Computed values

Within r²SCAN on HSE06 geometries, a Si-for-Hf substitution complexed with a Nb-for-Hf substitution in monoclinic HfO2 (charge 0, spin 1/2, about C1 symmetry, nucleus: Hf with 7 O at 2.09 to 2.25 Å, 3.44 Å from the atom with the most spin) (remark: hardly checked against measurements for such a metal; the isotropic part lacks core polarization) is found to have a Hf-177 isotropic HFCC of 3.63 MHz and a ¹⁷⁷Hf anisotropic hyperfine parameter b (A∥ = a + 2b) of -0.31 MHz.